According to scattering in proportion to the density of states in r2SCAN with spin-orbit coupling, ordered Hg0.5Cd0.5Te (R3m) (temperature: 300, doping: 20) has a Seebeck coefficient with 10²⁰ holes per cm³ at 300 K, with scattering in proportion to the density of states of 19 μV/K.

According to Boltzmann transport with scattering in proportion to the density of states (r2SCAN's bands fitted to HSE06's, with spin-orbit coupling), beta-HgS (F-43m) has a Seebeck coefficient with 10²⁰ holes per cm³ at 300 K, with scattering in proportion to the density of states of 131 μV/K.